Simulation summary

Compound & Space group & System & Functional & Result \\
\hline
Nb2W5Mo5 & C2/m & Re substituting for W (next to 3 Mo, 2 Nb and 3 W), 20% Re & PBEsol & density of states within about 0.4 eV of the Fermi energy 0.519 states/eV per atom \\
SrPt$_{4}$Ga$_{2}$ & #136 & - & r2SCAN-L & theoretical energy gap 0.00 eV \\
SnSi$_{2}$ & #10 & V$_{\mathrm{Si}}^{×}$ center (site 4 of 4), 24 atoms/cell & vdW-DF3-opt1 & theoretical energy gap between occupied and unoccupied states 0.000 eV \\
BaZn$_{2}$Sb$_{2}$(010) surface & #62 & slab thickness = 4.5 Å & LDA & ionization potential 4.05 eV \\